Q: What does HSE06+rVV10 on r2SCAN+rVV10 geometries give for one Mg atom on free-standing monolayer 1H-WSe2 with two neighbouring empty Se columns (remark: not checked against measurements; leaving the opening costs more)?
A: The out-of-plane migration barrier through the layer, starting at the deepest site is 1.98 eV.